At the r2SCAN meta-GGA level, Ti6Ga2C [No. 123] (+2% uniaxial strain along [001]) shows a lattice constant a of 4.106 Å, a lattice constant c of 8.139 Å, a density of 5.309 g/cm³, a mean distance to the nearest neighbour of 2.426 Å, a shortest distance from C to its first shell of neighbours of 2.053 Å and a longest distance from C to its first shell of neighbours of 2.133 Å. At the DFT (PBEsol) level, Sr2ScSbO6 [No. 87] (+0.8% biaxial strain in the (110) plane) shows an energy relative to the unstrained cell of 1.710 meV/atom and a mean in-plane stress, positive in tension of 2.614 GPa.